First-principles data

DFT-r2SCAN gives Au substituting for Cu (site 1 of 2) in Co11Cu3 (space group P-6m2) (11.1% Au) an electronic density of states near the Fermi level (within about 0.4 eV) of 0.745 states/eV per atom, a spin polarization near EF of -64.02 %, a M_tot per cell of 58.88 μB and a maximum spin magnetic moment on a single atom of 1.964 μB.